compound  space group  case  method  remark  energy of substitution [eV]
triclinic NaFeSO$_{4}$F  P$\bar{1}$  substitutional H impurity at the O site (site 4 of 4), 1-in-16 replacement  PBEsol  doubtful: the cell isn't fully relaxed  3.45
triclinic Hf$_{2}$TaS$_{4}$Se$_{2}$  P$\bar{1}$  substitutional Cl impurity at the Se site, 1-in-8 replacement  BEEF-vdW  doubtful: it includes the strain energy of another functional's geometry  -0.96
orthorhombic TaWMo$_{2}$Se$_{8}$  Imm2  substitutional vanadium impurity at the Mo site, 1-in-4 replacement  MACE-MPA-0 (machine-learned potential)  doubtful: it includes the strain energy of another functional's geometry  0.22
orthorhombic CaYAuSeTe$_{2}$  Cmcm  substitutional Co impurity at the Au site, 1-in-6 replacement  PBEsol  -  0.66
Ga2TeS  -  Sn substituting for Ga (next to 1 Ga and 3 Te) in a sheet, 1 in 18  r2SCAN  -  1.60
hexagonal Ta$_{9}$Co$_{2}$S$_{6}$  P$\bar{6}$2m  substitutional Ni impurity at the Co site, 1-in-4 replacement  PBEsol  -  -0.01
orthorhombic Ba$_{2}$Pt$_{5}$Au$_{5}$  Pmmm  substitutional Ag impurity at the Au site (6-fold site), 1-in-10 replacement  r2SCAN  -  0.25
YSc4AlN6  Cm  S substituting for N (next to 1 Al, 3 Sc and 2 Y), 1 in 12  HSE06  -  1.57